Within GGA-PBEsol, CdZn3O4 [P3m1] is found to have an E_form of -1.34 eV per atom. Within GGA-PBE, GeSi3V4 [Pmmm] is found to have an E_form of -0.25 eV per atom. Within PBE+U, CrO3Sn [P21/m] is found to have an E_form of -1.97 eV per atom. When MoN (phase not stated) is measured, the formation enthalpy is -0.363 eV/atom. δ-MoN [P63mc] was studied in PBE+D2, where its E_form equals -0.56 eV per atom. AgSSbSe [P21/m] was studied in GGA-PBEsol, where its E_form equals -0.18 eV per atom. Within GGA-PBEsol, In2TeS [Ima2] is found to have an E_form of -0.32 eV per atom. Cd3MgS2Se2 [Cm] was studied in DFT-LDA, where its E_form equals -0.80 eV per atom. FeNi2 [Cmmm] was studied in LAK (remark: doubtful: it includes the strain energy of another functional's geometry), where its E_form equals -0.10 eV per atom. CsLiNb2Se6 [R32] was studied in MACE-MPA-0 (machine-learned potential), where its E_form equals -0.71 eV per atom. Within TPSS, Cd4HgS5 [I-4m2] is found to have an E_form of -0.51 eV per atom. NbO6SbSn2 [Pmm2] was studied in rev-vdW-DF2, where its E_form equals -1.78 eV per atom. CuGa2 [P4/mmm] was studied in PET-OMat-S (machine-learned potential), where its E_form equals 0.02 eV per atom.